Calculated properties

According to LAK on r2SCAN+rVV10 geometries, 2H-WSe2 (P63/mmc) with P on 2.08% of the Se sites (6.7×10²⁰ cm⁻³) (bulk layered crystal, periodic array of neutral dopants, at the undoped r2SCAN+rVV10 lattice, no spin-orbit coupling) (remark: not checked against measurements) has a doping-induced shift of the lowest VBM-derived level of -0.612 eV, a lowest-sublevel spectral weight of the split valence band edge E_v of 9 %, a doping-induced shift of the second-lowest sublevel of the split valence band edge of 0.123 eV and a weight of the second-lowest split VBM level in the spectral function of 90 %.